First-principles data

| Crystal | Symmetry | System | Functional | Remark | Result | expt. |
|---|---|---|---|---|---|---|
| NbW₂ (10-10) | P-3m1 | 11.7 Å thin film | PET-MAD-S 1.6 (machine-learned potential) | - | surface energy γ 3.39 J/m^2 | - |
| SiS₂ (silicon disulfide) | - | (010)-oriented slab, ~12 Å thick, outermost S replaced by O | HISS | - | computed energy gap 4.71 eV | - |
| alpha-Ti | P63/mmc | (10-11) surface, 6.6 Å film | GGA-PBEsol | - | electron work function 4.02 eV | Ti (hcp, P63/mmc): work function 4.33 eV |
| Ga₃AlP₂Sb₂ | Pm | V_Sb⁰ defect (next to 1 Al and 3 Ga), 32-atom cell, chemical potentials of the pure elements | GGA-PBEsol | doubtful | energy of formation 2.35 eV | - |
| LaAu6Si2 | P4/mmm | In substituting for Si, 1 in 8 | MS0 | doubtful: it includes the strain energy of another functional's geometry | substitution energy E_sub 0.15 eV | - |
| Rh2ZnIn2 | P4/mbm | (100) surface, 6.5 Å film | r²SCAN | - | average nearest-neighbor distance ⟨dNN⟩ 2.579 angstrom; film thickness measured between the outermost atomic centers 5.335 angstrom; minimum atomic pair distance r_min 2.492 angstrom | - |
| AlSb (aluminum antimonide) | F-43m | Ta_Al defect, on 1 of 27 sublattice sites | DD-RSH-CAM | - | computed largest spacing between adjacent energy levels near the Fermi level 1.158 eV; computed energy gap between occupied and unoccupied states 1.158 eV; total spin moment ms of the cell 2 μB; largest atomic spin magnetic moment 1.261 μB | undoped AlSb (zincblende, F-43m): band gap 1.6 eV (0 K) |
| Pb₅SnSeS₅ | Pm | - | r²SCAN-L | doubtful: it includes the strain energy of another functional's geometry | ΔEf -0.65 eV/atom | - |
| scandium aluminate perovskite | - | - | HSE | - | computed largest spacing between adjacent energy levels near the Fermi level 6.600 eV; computed energy gap between occupied and unoccupied states 6.600 eV | - |
| Ti₅Sn₃ | P6₃/mcm | Sb_Sn defect, on 1 of 12 sublattice sites | vdW-DF2 | - | density of states within about 0.4 eV of the Fermi energy 0.989 states/eV per atom | - |
| Fe4Pt4Ni | I4/mmm | (100) surface, 12.1 Å film | HISS | - | computed energy gap 0.00 eV | - |
| InGa₃Se₄ | P2/m | - | rVV10 | - | cell volume per atom 27.0 A^3/atom | - |
| V₂Sn (101) | I4/mmm | 6.1 Å thin film | LDA | - | density of states within about 0.2 eV of the Fermi energy 1.187 states/eV per atom | - |
| Ba₂MgAu₆Si | R-3m | - | r²SCAN+SOC | doubtful | density of states within about 0.2 eV of the Fermi energy 0.352 states/eV per atom | - |
| Na₂PdSe₂ (100) | Cmc2₁ | 5.5 Å thin film | MACE-MPA-0 (machine-learned potential) | - | surface energy γ 0.73 J/m^2 | - |
| CrFeRh₁₄ | P4/mmm | V_Rh⁰ defect (site 5 of 5), supercell of 32 atoms | GGA-PBEsol | - | density of states within about 0.4 eV of the Fermi energy 1.285 states/eV per atom; spin polarization P close to the Fermi level 6.47 %; total spin moment ms of the cell 7.022 μB; largest atomic spin magnetic moment 2.798 μB | - |
| Al₂SnO₅ | Cmcm | V_Sn⁰ defect, supercell of 48 atoms | r²SCAN+rVV10 | - | computed energy gap between occupied and unoccupied states 0.536 eV | - |
| Sc₂In₃GaN₆ (100) | C2/m | 14.4 Å thin film | WC | - | electron work function 3.82 eV | - |
| Li₃Ba₃SbBi₂ | P-62m | - | BEEF-vdW | - | average electron effective mass 0.26 m_e | - |
| Mg3Cd3S2Se4 | P3m1 | Sb substituting for Cd (next to 3 S and 1 Se), 1 in 12 | PET-OMat-S (machine-learned potential) | - | substitution energy E_sub 2.37 eV | - |
| IrRhNiAl₃ | P3m1 | V_Ni⁰ defect, supercell of 36 atoms | r²SCAN | - | density of states within about 0.4 eV of the Fermi energy 0.414 states/eV per atom | - |
| ZnN₂O₆ | Pa-3 | As_N defect, on 1 of 8 sublattice sites | HSE06@PBE | - | computed largest spacing between adjacent energy levels near the Fermi level 4.852 eV; computed energy gap between occupied and unoccupied states 4.852 eV | - |
| SnPb₅SeTeS₄ | Pm | - | AM05 | doubtful: it includes the strain energy of another functional's geometry | enthalpy of mixing ΔH_mix from the Pm end members SnPb₅SeTe₅ and SnPb₅SeS₅ 24.40 meV atom⁻¹ | - |
| BaAlSnH | P3m1 | V_Ba⁰ defect, supercell of 36 atoms | GGA-PBEsol | doubtful: the moment doesn't fit the electron count, so bands are partly filled on this k-mesh | total spin moment ms of the cell 1.25 μB; largest atomic spin magnetic moment 0.089 μB | - |